{"compound": "a-SiO2 (4.1 OH/nm²)", "system": "N atom (in C11H24HfN3; bonded to 2 C and Hf; one of 2 alike) of reacted HfCp(NMe2)3 (turned into C11H24HfN3 (with H from the slab, on O)), surface coverage 0.69 nm⁻²", "method": "HSE06 ΔSCF on r²SCAN+rVV10 geometries", "remark": "not checked against measurements; one small patch, and a learned potential made the glass; the surface is metastable, as it has a lower form; other products may be lower", "core-level N 1s binding-energy shift (relative to N bonded to 2 C and Hf in gaseous HfCp(NMe2)3, a mean over 3 such atoms) [eV]": -0.07}
{"compound": "fluorinated monoclinic HfO2(-111), with 18.3 F per nm²", "system": "N atom (bonded to 2 C and Ta, and to Hf of the surface; N-C 1.48 to 1.49 Å, N-Ta 2.26 Å, N-surface Hf 2.28 Å) of intact adsorbed Ta(NMe2)5, coverage 0.76 per nm²", "method": "r²SCAN ΔSCF on r²SCAN+rVV10 geometries", "remark": "not checked against measurements; the surface is metastable, as it has a lower form; a bond of the surface opens", "core-level N 1s binding-energy shift (relative to N bonded to 2 C and Ta in gaseous Ta(NMe2)5, a mean over 5 such atoms) [eV]": 2.61, "initial-state part of the N 1s shift (relative to N bonded to 2 C and Ta in gaseous Ta(NMe2)5, a mean over 5 such atoms) [eV]": 3.37, "final-state (screening) part of the N 1s shift (relative to N bonded to 2 C and Ta in gaseous Ta(NMe2)5, a mean over 5 such atoms) [eV]": -0.76}
{"compound": "bare, unpassivated (0001) surface of the α polymorph of Al2O3", "system": "N atom (bonded to 2 C and Ta, and to Al of the surface; one of 2 alike) of intact adsorbed Ta(NtBu)(NEt2)3, surface coverage 0.73 nm⁻²", "method": "r²SCAN ΔSCF on r²SCAN+rVV10 geometries", "remark": "not checked against measurements; partly dissociated, with a bond stretched by over 18%", "core-level N 1s binding-energy shift (relative to N bonded to 2 C and Ta in gaseous Ta(NtBu)(NEt2)3) [eV]": 0.26, "initial-state part of the N 1s shift (relative to N bonded to 2 C and Ta in gaseous Ta(NtBu)(NEt2)3) [eV]": 0.80, "final-state (screening) part of the N 1s shift (relative to N bonded to 2 C and Ta in gaseous Ta(NtBu)(NEt2)3) [eV]": -0.54}
{"compound": "ZrSiO4", "space_group": "I41/amd", "system": "F on O's site next to N on O's site, charge 0, atom: N with 1 Si at 1.62 Å and 2 Zr at 2.08 to 2.14 Å, part of the defect", "method": "HSE06 ΔSCF on r²SCAN geometries", "remark": "such values missed their lab check", "core-level N 1s binding-energy shift (relative to N on O's site at charge -1) [eV]": 0.70}
{"compound": "wurtzite aluminum nitride", "space_group": "P63mc", "system": "Al_N center, charge +4, atom: N with 5 Al at 1.93 to 2.07 Å, 2.1 Å from the defect", "method": "PBEsol ΔSCF on r²SCAN geometries", "remark": "such values missed their lab check; metastable, as the same atoms form a lower defect", "core-level N 1s binding-energy shift (relative to the perfect crystal) [eV]": 2.57}
{"compound": "hydroxylated monoclinic ZrO2(-111) surface (4.5 bridging OH/nm²)", "system": "N atom (bonded to 2 C and Si) of intact adsorbed SiH3(NiPr2), surface coverage 0.75 nm⁻²", "method": "PBEsol ΔSCF on r²SCAN+rVV10 geometries", "remark": "not checked against measurements; a bond of the surface opens", "core-level N 1s binding-energy shift (relative to N bonded to 2 C and Si in gaseous SiH3(NiPr2)) [eV]": -1.68}
{"compound": "bare CoSi2(111), ending in a Si-Co-Si trilayer", "system": "N atom (in C8H24N4Ta; bonded to 2 C and Ta; one of 3 alike) of reacted Ta(NMe2)5 (split into C8H24N4Ta (on Co and Si) and C2H6N (on Si)), coverage 0.91 per nm²", "method": "r²SCAN ΔSCF on r²SCAN+rVV10 geometries", "remark": "not checked against measurements; other products may be lower", "core-level N 1s binding-energy shift (relative to N bonded to 2 C and Ta in gaseous Ta(NMe2)5, a mean over 5 such atoms, after adding the adsorbate-free surface's work function) [eV]": 0.41, "initial-state part of the N 1s shift (relative to N bonded to 2 C and Ta in gaseous Ta(NMe2)5, a mean over 5 such atoms, after adding the adsorbate-free surface's work function) [eV]": 2.53, "final-state (screening) part of the N 1s shift (relative to N bonded to 2 C and Ta in gaseous Ta(NMe2)5, a mean over 5 such atoms, after adding the adsorbate-free surface's work function) [eV]": -2.12}
{"compound": "bare Ir(111) slab", "system": "N atom (bonded to 2 C and Hf, and to Ir of the surface; one of 2 alike) of intact adsorbed Hf(NEtMe)4, surface coverage 0.63 nm⁻²", "method": "RPBE ΔSCF on r²SCAN+rVV10 geometries", "remark": "not checked against measurements", "core-level N 1s binding-energy shift (relative to N bonded to 2 C and Hf in gaseous Hf(NEtMe)4, after adding the adsorbate-free surface's work function) [eV]": 0.62}